Simulation summary

a-InZnO (In:Zn = 1:3), O atom (bonded to 4 Zn; 3.93 Å from the defect) at interstitial H (charge +1; as a hydroxyl; nearest metals Zn at 2.4 Å, Zn at 2.5 Å, Zn at 2.7 Å, In at 2.8 Å and Zn at 3.0 Å) by HSE06 on r2SCAN geometries (remark: such values missed their lab check; a learned potential made the glass; the sign means little, as η is near 1) -> quadrupole coupling C_Q of ¹⁷O -2.13 MHz
a single Mg adatom at an A step (with a square microfacet) of Ag(111) by transition-state theory on PBEsol with r2SCAN+rVV10's prefactor (remark: the same calculation in r2SCAN+rVV10 missed its lab check on barriers; the prefactor is assumed, and may be tenfold off) -> rate per path of descending the step by exchange (25 °C) 6.5e+06 s⁻¹, rate per path of descending the step by exchange (100 °C) 8.3e+07 s⁻¹, rate per path of descending the step by exchange (250 °C) 1.5e+09 s⁻¹, rate per path of descending the step by exchange (400 °C) 7.6e+09 s⁻¹
Al(CH<sub>3</sub>CH(CH<sub>2</sub>)CH<sub>3</sub>)3Cl* on Al-terminated NiAl(100) by rev-vdW-DF2 -> net Bader charge on the adsorbate -1.07 e, work function change on adsorption (one adsorbate per 1.49 nm²) -0.18 eV, highest harmonic wavenumber of the adsorbate 3006 cm-1
substrate-free Hf<sub>0.5</sub>Zr<sub>0.5</sub>O<sub>2</sub> film 6 cation layers thick, cut parallel to the (001) plane of the tetragonal P42/nmc crystal, indexing basis (a, b, c) = (3.6, 3.6, 5.2) Å, interleaved Hf and Zr planes, ε<sub>∥</sub> = +1.5% (biaxial), both faces bare by one-shot HSE06 on r2SCAN+rVV10 orbitals and geometries (remark: not checked against measurements; it may have no barrier to the lower form; only metastable; the k-mesh can miss a band edge) -> electron affinity (from the bulk band edge, mean of both faces) 2.91 eV